Simulation summary

Task: estimate the PBEsol result for the band of the Zr-O stretch of OH bonded to In and Zr (one mode per cell) at the reacting site before the step O-ZrCl3* + H2O → O-ZrCl2(OH)* + HCl (earlier: ZrCl4 binds at O-H and loses Cl as HCl) on a-InGaZnO4 surface at a coverage of 6.9 OH/nm² (in-plane cell area of 1.2 nm²) (remark: one small patch, and a learned potential made the glass; other bonds also changed, which the equation doesn't show).
Answer: average bond length for the stretching mode 1.980 Å

Q: What does rev-vdW-DF2 give for the band of the O-H stretch of hydrogen-bonded OH bonded to Hf and Si (one mode per cell) at the reacting site after the step O-Hf(C5H5)(OH)2* + H2O → O-Hf(OH)3* + CpH (earlier: HfCp(NMe2)3 binds at O-H and loses NMe2 as HNMe2, then H2O replaces the grafted group's NMe2 with OH, releasing HNMe2 (twice)) on α-cristobalite SiO2(101) slab bearing 4.9 single silanols (≡Si-OH) per square nanometer of surface (in-plane cell area of 1.6 nm²) (remark: the product may have lower forms)?
A: The average bond length for the stretching mode is 0.994 Å.

Q: What does rev-vdW-DF2 give for the band of the symmetric Mo-Si stretch of SiH bonded to four Mo (one mode per cell) at the reacting site after the step SiH3* → SiH2* + H* (earlier: SiH4 dissociates at its bond to H) on bare molybdenum (110) substrate (in-plane cell area of 1.1 nm²) (remark: the product may have lower forms)?
A: The average bond length for the stretching mode is 2.610 Å.

Q: What does PBEsol give for the band of the antisymmetric Mo-O stretch of O bonded to Ga and Mo (one mode per cell) at the reacting site after the step MoO2Cl2 → MoO2Cl* + Cl* on clean GaAs(110) (in-plane cell area of 1.4 nm²) (remark: the product may have lower forms)?
A: The average bond length for the stretching mode is 1.732 Å.